DFT results

Crystal; Symmetry; Case; Theory; Result
tetragonal Al₄CuCo₃; P4/mmm; uniaxial [100] strain of +2.4%, laterally clamped; AM05; density of states within about 0.2 eV of the Fermi level 0.442 states/eV per atom
orthorhombic HIrS₂; Pmn2₁; -; evGW0@r2SCAN; calculated band gap 1.7 eV
tetragonal MoOBr₄; I4; -; r2SCAN+rVV10; volume 26 Å³/atom
tetragonal SnMg₂SiN₄; I-4; -; r2SCAN; calculated band gap 2.6 eV
cubic Zr₂La₂S₇; Fd-3m; -; HSE06; calculated band gap 2.3 eV
monoclinic Sn₂SrRb₂Se₄; C2/m; -; MACE-MPA-0 (machine-learned potential); "shear modulus (Hill average) 7.95 GPa; Young's modulus (Hill average) 20.67 GPa; Poisson's ratio (Hill average) 0.300; longitudinal speed of sound in a polycrystal 2.525 km/s; transverse speed of sound in a polycrystal 1.349 km/s; elastic Debye temperature 138.1 K"
Nb4ZnSnC2; P-6m2; -; r2SCAN; volume 15 Å³/atom
orthorhombic InSb; Pmna; uniaxially strained by -3% along [001]; v2-sregTM; density of states within about 0.4 eV of the Fermi level 0.517 states/eV per atom